Compound & Case & Functional & Result & experiment \\
\hline
α-Fe & - & MACE-MPA-0 (machine-learned potential) & bulk modulus 204 GPa & bulk modulus 169.8 GPa (bcc) \\
HfAl & (11-20) film, about 8 Å thick, with Lu for the outermost Al & DFT-PBE & calculated band gap 0.00 eV & - \\